Computed values

With r²SCAN on r²SCAN+rVV10 geometries, we obtain for a C atom (bonded to H and 2 C, and to 2 Mo of the surface) of intact adsorbed MgCp2 on 0.5 ML O(3-fold hollow)/Mo(110)-(2×1) (coverage 0.89 per nm²) (remark: partly dissociated, with a bond stretched by over 18%) a Bader charge on C in the ground state of -0.33 e, a Bader charge of C with the core hole (hole charge included) of -1.25 e and a Bader electrons gained by the adsorbate upon core-hole creation (overestimates the charge transfer) of 0.63. Calculations on a C atom (in a molecule with no bond to the surface; bonded to 2 H, C and Ru) of intact adsorbed RuCpEt(CO)2 on amorphous SiO₂ surface with OH at an areal density of 4.1 nm⁻² (coverage 0.69 per nm²) with r²SCAN on r²SCAN+rVV10 geometries (remark: one small patch, and a learned potential made the glass; the surface is metastable, as it has a lower form) yield a Bader charge on C in the ground state of -0.16 e, a Bader charge of C with the core hole (hole charge included) of -1.06 e and a Bader electrons gained by the adsorbate upon core-hole creation (overestimates the charge transfer) of 0.05. With r²SCAN on r²SCAN+rVV10 geometries, we obtain for a C atom (in C3H9Si; bonded to 3 H and Si; one of 3 alike) of the adsorbed product of the step O-H* + SiMe3(NMe2) → O-SiMe3* + HNMe2 on hydroxylated monoclinic HfO2(001), with 7.6 bridging OH per nm² (coverage 0.95 per nm²) (remark: the product may have lower forms) a Bader charge on C in the ground state of -0.82 e, a Bader charge of C with the core hole (hole charge included) of -1.40 e, a Bader electrons gained by the adsorbate upon core-hole creation (overestimates the charge transfer) of 0.09 and a CLS_max − CLS_min for C 1s over like atoms (initial state) of 0.07 eV. With r²SCAN on r²SCAN+rVV10 geometries, we obtain for a C atom (in C5CrO5; bonded to O and Cr; one of 2 alike) of reacted Cr(CO)6 (split into C5CrO5 (on Al and Ru) and CO (on Al and Ru)) on clean RuAl(110) (coverage 1.00 per nm²) (remark: other products may be lower) a Bader charge on C in the ground state of 0.95 e, a Bader charge of C with the core hole (hole charge included) of 0.34 e, a Bader electrons gained by the adsorbate upon core-hole creation (overestimates the charge transfer) of 0.93 and a CLS_max − CLS_min for C 1s over like atoms (initial state) of 0.07 eV. With r²SCAN on r²SCAN+rVV10 geometries, we obtain for a C atom (in C6H19AlN3; bonded to 3 H and N; C-N 1.45 Å; one of 4 alike) of reacted Al(NMe2)3 (turned into C6H19AlN3 (with H from the slab, on Si)) on (2×1)-reconstructed Si(100) surface with each dimer atom capped by one H (coverage 0.85 per nm²) (remark: other products may be lower) a Bader charge on C in the ground state of 0.42 e, a Bader charge of C with the core hole (hole charge included) of -0.74 e, a Bader electrons gained by the adsorbate upon core-hole creation (overestimates the charge transfer) of 0.12 and a CLS_max − CLS_min for C 1s over like atoms (initial state) of 0.24 eV. Calculations on a C atom (in C9H17HfN2; bonded to H, 2 C and Hf; one of 5 alike) of the adsorbed product of the step N-H* + HfCp(NMe2)3 → N-Hf(C5H5)(NMe2)2* + HNMe2 on β-Si₃N₄ (0001) facet functionalized with NH₂ at 6.0/nm² and NH at 6.0/nm² (coverage 0.67 per nm²) with r²SCAN on r²SCAN+rVV10 geometries (remark: the product may have lower forms) yield a Bader charge on C in the ground state of -0.19 e, a Bader charge of C with the core hole (hole charge included) of -1.28 e, a Bader electrons gained by the adsorbate upon core-hole creation (overestimates the charge transfer) of 0.14 and a CLS_max − CLS_min for C 1s over like atoms (initial state) of 0.15 eV. With r²SCAN, we obtain for Cᵢ migration in NTa (No. 187) (at rest C takes a site of N and pushes that atom out, at the highest saddle for diffusion within the (001) plane, C next to 3 N and 6 Ta) a QTAIM atomic charge q(C) of -1.12 e and a C Bader volume of 8.2 Å³. With r²SCAN on r²SCAN+rVV10 geometries, we obtain for a C atom (in CH3In; bonded to 3 H and In) of reacted InMe3 (split into CH3In (on O) and 2 × CH3 (on Al)) on pristine α-Al₂O₃(0001) (coverage 0.73 per nm²) (remark: other products may be lower) a Bader charge on C in the ground state of -0.36 e, a Bader charge of C with the core hole (hole charge included) of -1.20 e and a Bader electrons gained by the adsorbate upon core-hole creation (overestimates the charge transfer) of 0.21. With r²SCAN on r²SCAN+rVV10 geometries, we obtain for a C atom (bonded to 2 H and 2 C) of intact adsorbed EtCOOH on CoSi₂(111) without adsorbates, its outer trilayer consisting of one Co plane between two Si planes (coverage 0.91 per nm²) (remark: at best metastable, as a reacted form is lower; the hole is probably overscreened in this small cell; a charge-transfer final state, so the main line may lie higher) a Bader charge of C with the core hole (hole charge included) of -1.06 e and a Bader electrons gained by the adsorbate upon core-hole creation (overestimates the charge transfer) of 0.57. With r²SCAN on r²SCAN+rVV10 geometries, we obtain for a C atom (in C4HF6; bonded to 3 F and C) of reacted hexafluorobutadiene (turned into C4HF6 (with H from the slab, on Ru)) on (0001) surface of ruthenium with every fcc hollow occupied by one hydrogen atom (coverage 0.99 per nm²) (remark: other products may be lower) a Bader charge on C in the ground state of 1.81 e, a Bader charge of C with the core hole (hole charge included) of 0.83 e and a Bader electrons gained by the adsorbate upon core-hole creation (overestimates the charge transfer) of 0.50. With r²SCAN on r²SCAN+rVV10 geometries, we obtain for a C atom (bonded to H, N and C) of intact adsorbed pyridine on clean W(110) (coverage 0.88 per nm²) a Bader charge on C in the ground state of 0.26 e, a Bader charge of C with the core hole (hole charge included) of -0.81 e and a Bader electrons gained by the adsorbate upon core-hole creation (overestimates the charge transfer) of 0.84. With r²SCAN, we obtain for interstitial O paired with a C antisite on the Si site in 4H-CSi (4H polytype, charge 0, on the Si site with 4 C at 1.88 to 1.89 Å and the C site with 4 Si at 1.88 to 1.90 Å) a Q_C (Bader, single atom at r = 2.6 Å from the defect centre) of -2.01 e, a Q_Si (Bader, single atom at r = 2.6 Å from the defect centre) of 2.71 e, a Q_C (Bader, single atom at r = 2.8 Å from the defect centre) of -2.76 e, a Q_C (Bader, single atom at r = 3.0 Å from the defect centre) of -2.70 e, a Q_C (Bader, single atom at r = 3.4 Å from the defect centre) of -2.75 e and a Q_Si (Bader, single atom at r = 3.5 Å from the defect centre) of 2.71 e.